With rev-vdW-DF2 on r²SCAN+rVV10 geometries, we obtain for single Cd atom on free-standing ML 1H-MoTe2 with one empty Te column (remark: not checked against measurements; may not be converged; at its deepest site the atom has taken the place of one Mo, which it pushed off) a barrier to pass through the sheet from its deepest site of 0.84 eV.
With HSE06+rVV10 on r²SCAN+rVV10 geometries, we obtain for one zirconium atom on free-standing monolayer 1H-MoTe2 with oxygen in place of one tellurium of the upper face (remark: not checked against measurements; assumes that the spin changes freely; at its deepest site the atom has taken the place of one Mo, which it pushed off) a barrier to pass through the sheet from its deepest site of 4.87 eV.
Calculations on Zr/GaSe monolayer with one upper-face Se monovacancy (one Zr atom, no substrate) with rev-vdW-DF2 on r²SCAN+rVV10 geometries (remark: not checked against measurements; assumes that the spin changes freely; a lower state that displaces an atom of the sheet isn't counted) yield a barrier to pass through the sheet from its deepest site of 2.85 eV.